Computed values

compound & symmetry & system & functional & remark & result \\
\hline
AlB2-type HfB2 & P6/mmm & +2% uniaxial strain along [1-100] & rSCAN & - & density of states within about 0.2 eV of the Fermi level 0.094 states/eV per atom; energy relative to the unstrained cell 6.943 meV/atom; uniaxial stress, positive in tension 11.08 GPa \\
Sn$_{2}$GeS$_{5}$Se & P3m1 & at the lattice parameters of Sn$_{2}$PtS$_{5}$Se & r²SCAN+rVV10 & without LO-TO splitting & highest zone-center phonon 363 cm-1 \\